When a free-standing (101) slab of polar orthorhombic (Pca21) ZrO₂ with 12 cation layers (polar axis c, bare, faces named by its polarization as cut) is calculated with r²SCAN+rVV10 (remark: not checked against measurements; the film left that phase as it relaxed, and what it became depends on the search), the excess normal force per unit width per face along the 5.06 Å cell edge (positive in tension) is -3.76 N/m and the excess stress per surface transverse to the 5.06 Å cell edge (positive values tensile) is 1.03 N/m.